{"formula": "surface reaction (CH₃)₂NNH₂_ads → CH₃N(CH₂)NH₂_ads + H_ads on Rh(111) with 6.0 × 10¹⁴ cm⁻² of preadsorbed Cl", "case": "simulation cell of 1.01 nm² in the surface plane", "xc": "RPBE//rev-vdW-DF2", "forward barrier Ea,fwd, referenced to the adsorbed reactant [eV]": 0.85, "ΔETS relative to the clean surface (gas-phase reference for both) [eV]": 0.35}
{"formula": "Cl transfer from adsorbed SiBrCl to the Mo/Si-terminated tetragonal MoSi₂(110) surface to give SiBr* and Cl*", "xc": "rev-vdW-DF2", "remark": "this method missed its lab check; the saddle is mainly another motion than the bond's breaking", "forward barrier Ea,fwd, referenced to the adsorbed reactant [eV]": 0.22}
{"formula": "CF₃C(O)CHC(CF)O* → CF₂C(O)CHC(CF)O* + F*, Al/Cu-terminated θ-CuAl₂(101)", "xc": "r2SCAN+rVV10//rev-vdW-DF2", "remark": "the same calculation in rev-vdW-DF2 missed its lab check", "forward barrier Ea,fwd, referenced to the adsorbed reactant [eV]": 0.71}
{"formula": "the reaction Ru(CO)4* → Ru(CO)3* + CO* on Ru/Si-terminated CsCl-type RuSi(110) precovered with 10.3 H per nm²", "case": "0.97 nm² cell", "xc": "RPBE//rev-vdW-DF2", "remark": "the layer rearranges into a higher form than its reference, and a lower one may exist; it may split as it lands; only an estimate, as no saddle converged", "forward barrier Ea,fwd, referenced to the adsorbed reactant [eV]": 0.07}
{"formula": "CHC* → C2* + H* step on a η2-CuAl(001) slab with Al/Cu termination, Miller indices referred to axes b < c < a", "xc": "RPBE//rev-vdW-DF2", "forward barrier Ea,fwd, referenced to the adsorbed reactant [eV]": 1.13}
{"formula": "the reaction Ru(PhEt)(chd)* → Ru(chd)* + PhEt* on Ru(10-15) precovered with 5.9 CO per nm²", "case": "1.69 nm² cell, PhEt: ethylbenzene, chd: 1,3-cyclohexadiene", "xc": "rev-vdW-DF2", "remark": "this method missed its lab check on clean surfaces' barriers; a bond is so stretched that an adsorbate may be little more than its pieces; an adsorbate's ring lies on the surface, and has nearly left its metal", "forward barrier Ea,fwd, referenced to the adsorbed reactant [eV]": 0.08}
{"formula": "the reaction Ta(NH3)(Cp)* → Ta(Cp)* + NH3* on N-terminated ε-TaN(10-11)", "xc": "rev-vdW-DF2", "remark": "this method missed its lab check; the barrier may be far too high, as the path may not begin at the reactant's lowest pose", "forward barrier Ea,fwd, referenced to the adsorbed reactant [eV]": 0.78}
{"formula": "reaction Ni(tmeda)* → Ni(CH3N(CH2)CH2CH2N(CH3)CH3)* + H* on Al-terminated Ni2Al3(10-11)", "case": "tmeda: tetramethylethylenediamine", "xc": "r2SCAN+rVV10//rev-vdW-DF2", "remark": "the same calculation in rev-vdW-DF2 missed its lab check", "forward barrier Ea,fwd, referenced to the adsorbed reactant [eV]": 1.48}